| Crystal | Space group | Method | Volume [Å³ per atom] |
|---|---|---|---|
| monoclinic TiSn₂V₂S₆ | #12 | r²SCAN | 21 |
| Ti7W6O30 | P1 | r²SCAN+U | 12 |